* tetragonal ordered W₀.₂Mo₀.₈ (110) (I4/m), 4.9 Å film: RPBE electronic density of states near the Fermi level (within about 0.2 eV) 0.997 states/eV per atom
* tetragonal NiPtGeSi (110) (P4mm), 4.7 Å film: GGA-PBE electronic density of states near the Fermi level (within about 0.2 eV) 0.307 states/eV per atom